Calculated properties

- tetragonal zirconium copper phosphide (ZrCuP) (P4/nmm): r²SCAN states at the Fermi level 0.20 per eV per atom
- hexagonal titanium molybdenum gallium carbide (TiMoGaC) (P63mc): r²SCAN states at the Fermi level 0.41 per eV per atom
- La3CuAl4 (Pmmn): r²SCAN states at the Fermi level 0.63 per eV per atom
- rhombohedral Ge2VSe4 (R-3m): r2SCAN+rVV10 states at the Fermi level 0.31 per eV per atom
- orthorhombic PdPtAu14 intermetallic (Amm2): r²SCAN states at the Fermi level 0.30 per eV per atom
- hexagonal Hf5Nb intermetallic (P-62m): r²SCAN states at the Fermi level 1.12 per eV per atom
- BaSc4Zn5 (P4/mmm): r²SCAN states at the Fermi level 0.70 per eV per atom
- cubic yttrium iridium silicide (Y4Ir7Si6) (Im-3m): r²SCAN states at the Fermi level 0.37 per eV per atom
- monoclinic ordered Mg0.5Zn1.5Pd (C2/c): r²SCAN states at the Fermi level 0.29 per eV per atom
- cubic barium zinc fluoride (Ba4Zn6F19) (I23): r²SCAN states at the Fermi level 0.073 per eV per atom
- Nb2AuIn (I4/mmm): r²SCAN states at the Fermi level 0.67 per eV per atom
- cubic Ba3CaNi intermetallic (Pm-3m): r²SCAN states at the Fermi level 0.68 per eV per atom